{"compound": "chlorine cyanide", "space_group": "Pmmn", "method": "DFT-r2SCAN", "heat of formation [eV/atom]": 0.34}
{"compound": "Li4NbV2Mo5N12", "space_group": "P-6", "method": "DFT-r2SCAN", "largest site-resolved magnetic moment [μB]": 0.75, "saturation magnetisation μ_0M_s [T]": 0.08, "magnitude of the spin polarization at the Fermi level [%]": 56, "magnetic energy difference ΔE = E_other − E_FM (lowest-energy other order) [meV per magnetic atom]": 7.7}
{"compound": "RhSbSe", "space_group": "P213", "method": "r2SCAN+rVV10", "heat of formation [eV/atom]": -0.65}
{"compound": "PdGa", "space_group": "Pm-3m", "method": "DFT-r2SCAN", "crystal density [g/cm³]": 10.03, "crystal binding energy relative to isolated atoms [eV/atom]": 4.03, "total density of states (TDOS) at E_F [per eV per atom]": 0.319}
{"compound": "Fe8NH", "space_group": "P4/mmm", "method": "DFT-r2SCAN", "largest site-resolved magnetic moment [μB]": 2.60, "saturation magnetisation μ_0M_s [T]": 2.39, "magnitude of the spin polarization at the Fermi level [%]": 8, "magnetic energy difference ΔE = E_other − E_FM (lowest-energy other order) [meV per magnetic atom]": 115}
{"compound": "Cr6B", "space_group": "P4/mmm", "method": "DFT-r2SCAN", "volume [Å³ per atom]": 12.2}
{"compound": "CsSrSi2NH6F22", "space_group": "P1", "method": "DFT-r2SCAN", "total magnetic moment per atom [μB per atom]": 0.00}
{"compound": "ScCo2Sn", "space_group": "I4/mmm", "method": "DFT-r2SCAN", "total magnetic moment per atom [μB per atom]": 0.27, "lab value": "ScCo2Sn (Fm-3m): saturation moment per atom 0.255 μB (at 4.2 or 5 K)"}